Computed values

With N12-SX, we obtain for B4NPAs2 in P-4m2 a reflectance at 589 nm of 25.21 %, a refractive index at 589 nm of 3.013, an extinction coefficient at 589 nm of 0.096, a refractive index at 193 nm of 4.221 and an extinction coefficient at 193 nm of 1.408.

Calculations on c-titanium(IV) sulfide with SG4 yield a reflectance at 589 nm of 40.87 %, a refractive index at 589 nm of 2.253, an extinction coefficient at 589 nm of 2.158, a refractive index at 193 nm of 1.156 and an extinction coefficient at 193 nm of 1.958. Measurements on TiS2 (P-3m1) find a refractive index of 3.79 (at 589 nm, only one index listed).

Calculations on SrPtGe in P213 with DFT (r2SCAN) yield a reflectance at 589 nm of 48.77 %, a refractive index at 589 nm of 2.821, an extinction coefficient at 589 nm of 2.725, a refractive index at 193 nm of 1.464 and an extinction coefficient at 193 nm of 1.477.

Calculations on MnFe4Co4Ni intermetallic in P4mm with DFT (PBEsol) yield a reflectance at 589 nm of 67.30 %, a refractive index at 589 nm of 3.130, an extinction coefficient at 589 nm of 4.607, a refractive index at 193 nm of 1.181 and an extinction coefficient at 193 nm of 1.889.

With DFT (r2SCAN), we obtain for the potassium ruthenium bismuth oxide KRuBi2O6 in R3 (-2.4% (0001) biaxial strain) (remark: doubtful) a reflectance at 589 nm of 25.26 %, a refractive index at 589 nm of 2.472, an extinction coefficient at 589 nm of 1.084, a refractive index at 193 nm of 1.904 and an extinction coefficient at 193 nm of 1.601.

With DFT (r2SCAN), we obtain for the zinc tin selenide ZnSn2Se3 in I4/mmm (lattice fixed to that of CdSn2Se3) a reflectance at 589 nm of 48.10 %, a refractive index at 589 nm of 4.480, an extinction coefficient at 589 nm of 2.121, a refractive index at 193 nm of 1.256 and an extinction coefficient at 193 nm of 1.739.

With BEEF-vdW, we obtain for AlAuMg3PtY3 in P-6 a reflectance at 589 nm of 64.77 %, a refractive index at 589 nm of 2.091, an extinction coefficient at 589 nm of 3.767, a refractive index at 193 nm of 0.945 and an extinction coefficient at 193 nm of 1.845.